We ran r2SCAN on CaV$_2$O$_6$ (space group Pmn2$_1$) and found that its V/N is 13 Å³/atom.
We ran r2SCAN+rVV10 on Cu$_2$CdGeTe$_2$Se$_2$ (space group Fmm2) and found that its solar absorptivity of the opaque material is 67 %, its visible light transmittance of a 10 nm film is 57 %, its hyperbolic bandwidth is 0.00 eV and its mean imaginary part of the interband dielectric function from 800 to 2500 nm is 5.7.
When ScZr2AuN (scandium zirconium gold nitride) (space group P4/mmm, tetragonal) is calculated with r2SCAN, the volume-specific absorption cross-section σ$_{abs}$/V of a small sphere in H₂O (400–700 nm) is 15 μm²/μm³ and the volume-specific absorption cross-section σ$_{abs}$/V of a small sphere in H₂O (700–1350 nm) is 5.0 μm²/μm³.
We ran r2SCAN shifted to the HSE06 gap on NaCuZr$_2$Se$_5$ (space group Cmcm) and found that its long-wavelength index of refraction is 2.98, its high-frequency dielectric constant is 8.85, its n at 589 nm is 3.58, its long-wavelength Δn is 0.509, its birefringence Δn at 589 nm is 1.166 and its direct optical absorption onset E$_{onset}$ at 1 μm⁻¹ is 1.45 eV.
We ran r2SCAN on Sr2Pt4Zn3Ge (space group P-4m2) and found that its R(450 nm) is 51 %, its R(550 nm) is 60 %, its R(633 nm) is 62 % and its R(650 nm) is 62 %.
We ran r2SCAN+rVV10 on C$_6$H$_6$N$_4$O$_3$Pb (space group P$\bar{1}$) and found that its bulk elastic modulus is 24 GPa.
We ran r2SCAN+rVV10 on Ta2NbS6 (space group C2/m) and found that its imaginary part of the interband dielectric function at 3 eV is 2.8 and its imaginary part of the interband dielectric function at 5 eV is 7.6.
We ran r2SCAN on TiAuZn$_4$ (space group P6/mmm) and found that its bare conduction-electron plasma energy E$_p$ is 3.74 eV, its lowest plasmon frequency is 13.87 eV, its solar absorptivity of the opaque material is 44 %, its visible light transmittance of a 10 nm film is 32 % and its mean imaginary part of the interband dielectric function from 800 to 2500 nm is 34.
We ran r2SCAN on Sr$_3$Ag$_4$Au$_2$ (space group C2/m) and found that its mean atoms-in-molecules (AIM) charge on Sr is 1.42 e, its mean atoms-in-molecules (AIM) charge on Ag is -0.55 e and its mean atoms-in-molecules (AIM) charge on Au is -1.02 e.
When SrMo$_2$H$_8$ (space group Cm) is calculated with r2SCAN, the calculated bandgap energy is 0.0 eV.
We ran r2SCAN on Ni$_2$HfSi (space group P6$_3$/mmc) and found that its calculated band gap with SOC is 0.00 eV.
We ran r2SCAN on Mg14InSn (space group P4/mmm) and found that its calculated band gap with SOC is 0.00 eV.